First-principles data

Ga-Zn-O in the amorphous phase (Ga:Zn at. ratio 2:1), O atom (bonded to 2 Ga and 1 Zn; 2.68 Å from the defect) at an O vacancy with two H 3.4 and 5.8 Å away (charge +2; as one H on metal and a hydroxyl; the missing O was bonded to 2 Ga and 1 Zn; the metals nearest to the vacant site are Ga at 1.7 Å, Ga at 2.0 Å, Zn at 2.2 Å, Ga at 3.3 Å and Zn at 3.4 Å) by r²SCAN (remark: not checked against measurements; a learned potential made the glass; includes a lasting rearrangement of the glass; without the cell's charged background, about 0.2 eV higher per unit of positive charge; with the core hole its sign may differ) → initial-state O 1s binding-energy shift (relative to its element's mean in the defect-free film) 0.22 eV, initial-state O 1s binding-energy shift (relative to the same atom without the defect) 0.11 eV
In-Zn-O in the amorphous phase (In:Zn at. ratio 1:1), O atom (bonded to 3 In; to 4 In without the defect; 2.03 Å from the defect) at an O vacancy holding two H (charge 0; as two H on metals; the missing O was bonded to 3 In; nearest metals In at 1.9 Å, In at 2.3 Å, In at 2.4 Å, Zn at 3.2 Å and Zn at 3.3 Å) by r²SCAN (remark: not checked against measurements; a learned potential made the glass; includes a lasting rearrangement of the glass; with the core hole its sign may differ) → initial-state O 1s binding-energy shift (relative to its element's mean in the defect-free film) -0.06 eV, initial-state O 1s binding-energy shift (relative to the same atom without the defect) -0.05 eV
Ga-Zn-O in the amorphous phase (Ga:Zn at. ratio 1:5), O atom (bonded to 1 Ga and 2 Zn; 2.75 Å from the defect) at an O vacancy holding two H (charge 0; as two H on metals; the missing O was bonded to 1 Ga and 3 Zn; nearest metals Ga at 1.6 Å, Zn at 2.1 Å, Zn at 2.2 Å, Zn at 3.0 Å and Zn at 3.5 Å) by r²SCAN (remark: not checked against measurements; a learned potential made the glass; includes a lasting rearrangement of the glass; with the core hole its sign may differ) → initial-state O 1s binding-energy shift (relative to its element's mean in the defect-free film) -0.16 eV, initial-state O 1s binding-energy shift (relative to the same atom without the defect) 0.20 eV
a-In2O3, O atom (bonded to 4 In; 3.35 Å from the defect) at interstitial H (charge -1; as a hydroxyl; nearest metals In at 2.3 Å, In at 2.7 Å, In at 2.7 Å, In at 2.8 Å and In at 3.1 Å) by r²SCAN (remark: not checked against measurements; a learned potential made the glass; it may ionize in a larger cell; metals trap two of the electrons, and in HSE06 such forms are almost never as stable as charge +1; includes a lasting rearrangement of the glass; without the cell's charged background, about 0.2 eV higher per unit of positive charge; with the core hole its sign may differ) → initial-state O 1s binding-energy shift (relative to its element's mean in the defect-free film) 0.13 eV, initial-state O 1s binding-energy shift (relative to the same atom without the defect) -0.09 eV